According to PBEsol+D3(BJ), a gallium substitutional on indium in a sheet of InS (indium monosulfide) (1 in 18) has an EA of 4.39 eV.

At the HISS level, a (001)-oriented surface of SnS (tin(II) sulfide) [P2<sub>1</sub>2<sub>1</sub>2<sub>1</sub>, No. 19] (19.4 Å film) shows an EA of 3.56 eV. In experiments on SnS (Pnma), the electron affinity is 3.65 eV (single crystal, 300 K, XPS and IPES).

According to HISS, a sheet of CrGaSe<sub>3</sub> [P2<sub>1</sub>/m, No. 11] (2 layers) has an EA of 4.55 eV.

At the HSE level, a (11-20)-oriented ScCuSe<sub>2</sub> surface [P3m1, No. 156] (15.5 Å film) shows an EA of 3.59 eV.

According to sX-LDA, a (11-20)-oriented CsAcSSe surface [R3m, No. 160] (8.9 Å film) has an EA of 1.96 eV.

At the DFT-LDA level, the (010) surface of Cd4HgSeTe4 [Cm] (9.1 Å film) shows an EA of 4.41 eV.

At the r²SCAN level, a (101) film of Sr2Sb2Te (about 12 Å thick (on the ordered crystal's own axes), with Bi for the outermost Sb) shows an EA of 2.24 eV.

At the DFT-LDA level, a (11-20)-oriented Na<sub>2</sub>TiTeO<sub>6</sub> surface [R-3, No. 148] (8.1 Å film) shows an EA of 4.96 eV.

According to HSE, a (001)-oriented surface of CdSe (cadmium selenide) [P4<sub>2</sub>/mnm, No. 136] (6.5 Å film) has an EA of 3.83 eV. Experimentally, CdSe (wurtzite, P63mc) has an electron affinity of 4.95 eV (300 K).

At the HISS level, a neutral tellurium vacancy (site 1 of 3) in a sheet of WMoSeTe<sub>3</sub> (36-atom cell) (remark: doubtful) shows an EA of 4.07 eV.

At the GGA-PBEsol level, a (100)-oriented GaAl<sub>3</sub>BAs<sub>5</sub> surface [Imm2, No. 44] (7.7 Å film) shows an EA of 4.59 eV.

At the r²SCAN level, a (001)-oriented Na<sub>2</sub>ThAg<sub>2</sub>Se<sub>4</sub> surface [C2/m, No. 12] (13.9 Å film) shows an EA of 2.31 eV.